Calculated properties

* a-InGaZnO<sub>4</sub> at a low density of 4.75 g/cm³, O atom (bonded to 2 Ga and 1 Zn; 3.84 Å from the defect) at interstitial H (charge +1; as a hydroxyl; nearest metals Zn at 2.6 Å, Zn at 2.6 Å and In at 3.1 Å): r2SCAN meta-GGA (remark: not checked against measurements; a learned potential made the glass; without the cell's charged background, about 0.2 eV higher per unit of positive charge; with the core hole its sign may differ) initial-state O 1s core-level shift (CLS) from the mean O binding energy in the defect-free film 0.29 eV, initial-state O 1s core-level shift (CLS) from the same atom's binding energy in the pristine structure 0.20 eV
* amorphous In-Ga-Zn oxide (In:Ga:Zn = 4:2:3), O atom (bonded to 2 In and 2 Ga; 2.94 Å from the defect) at an O vacancy holding two H (charge 0; as two H on metals; the missing O was bonded to 3 In and 1 Zn; nearest metals Zn at 2.1 Å, In at 2.2 Å, In at 2.3 Å, In at 2.5 Å and Zn at 3.1 Å): r2SCAN meta-GGA (remark: not checked against measurements; a learned potential made the glass; with the core hole its sign may differ) initial-state O 1s core-level shift (CLS) from the mean O binding energy in the defect-free film 0.78 eV, initial-state O 1s core-level shift (CLS) from the same atom's binding energy in the pristine structure -0.04 eV